| Crystal | Space group | System | Theory | Remark | WF [eV] | experiment |
|---|---|---|---|---|---|---|
| Rh3Zr3Hf2(1 0 0) surface | Immm, orthorhombic | 6.8 Å thick | r2SCAN meta-GGA | - | 3.7 | - |
| PdAg | P-6m2 | (11-20) surface, 8.4 Å film | DFT (PBEsol) | - | 4.7 | - |
| BiRb3 | - | (110) surface slab, approximately 10 Å thick, with Na on the outermost Rb sites | DFT-LDA | doubtful | 3.2 | - |
| YAlSi2 | P-3m1 | (10-11) surface, 6.7 Å film | vdW-DF2 | - | 4.1 | - |
| Ca2MgPt2 | - | (100) film, about 9 Å thick, with Cd for the outermost Ca | HISS | - | 3.8 | - |
| Ni6Ir2Mn(0 0 1) surface | P-1, triclinic | 21.6 Å thick | DFT (PBEsol) | not the ground state | 4.7 | - |
| Pd8SbP2(1 0 0) surface | C2/m, monoclinic | 7.1 Å thick | v2-sregTM | - | 4.7 | - |
| VSn2 | I4/mcm | (101) surface, 10.3 Å film | HSE06 hybrid DFT | - | 4.2 | - |
| VHf2S4Te2 | C2/m, monoclinic | free-standing 2D crystal, number of layers: 1 | HISS | doubtful: this k-mesh is coarse for a metal | 6.2 | - |
| IrRuO4(0 1 0) surface | Cmmm, orthorhombic | 6.3 Å thick | DFT (PBEsol) | - | 5.9 | - |
| AlB2-type scandium diboride(10-11) surface | - | 12.8 Å thick | HSE06 hybrid DFT | - | 3.8 | ScB2 (P6/mmm): work function 2.9 eV (Richardson constant 4.6 A/cm2K2) |
| AuV8(1 0 0) surface | I4/mmm, tetragonal | 4.4 Å thick | DFT (PBEsol) | - | 3.8 | - |
| Sn3Te | P4/mmm | (110) surface, 6.1 Å film | v2-sregTM | - | 4.5 | - |
| Al2IrSc | - | (001) surface slab, thickness ≈ 14 Å, indices referred to the ordered cell, Ga substituted for the outermost Al | OFR2 | - | 4.3 | - |
| orthorhombic cobalt diselenide(0 1 0) surface | - | 8.6 Å thick | DFT-LDA | - | 5.4 | - |
| SnCu2Cl6 | - | neutral Cu vacancy (VCu) in a sheet, supercell of 36 atoms | r2SCAN meta-GGA | doubtful | 6.1 | - |
| Al4Ga2Ba | - | (110) surface slab, ~9 Å thick, indexed on the ordered crystal's axes | optB88-vdW | - | 4.2 | - |
| Sc4RhPd3 | P4/mmm | (110) surface, 6.8 Å film | DFT (PBEsol) | - | 3.8 | - |
| Pd3Hf(0001) surface | R-3m, rhombohedral | 18.3 Å thick | DFT-LDA | doubtful | 5.2 | - |
| La2AgCu | P4/mmm | (110) surface, 10.5 Å film | DFT (PBEsol) | - | 2.8 | - |
| Mo3WTaS10 | Cm, monoclinic | free-standing 2D crystal, 2 ML | r2SCAN meta-GGA | - | 5.9 | - |
| Mo6W(0 0 1) surface | I4/mmm, tetragonal | 11.0 Å thick | optB88-vdW | - | 3.3 | - |
| MnBiO4 | - | (110) film, about 8 Å thick (on the ordered crystal's own axes) | DFT-LDA | - | 5.9 | - |
| NiIr(0 0 1) surface | I4_1/amd, tetragonal | 7.5 Å thick | DFT-LDA | - | 5.3 | - |